r2SCAN gives Na2CuZnAl3Si2 [Imm2] a B0 of 53 GPa.
r2SCAN gives Ba16Hf15TeO48 [R3m] a B0 of 166 GPa.
r2SCAN gives Ru3V [C2/m] a B0 of 287 GPa.
r2SCAN+U predicts that gamma-Fe2SiO4 has a B0 of 200 GPa. When it is measured, the bulk modulus is 197 GPa (spinel, isothermal).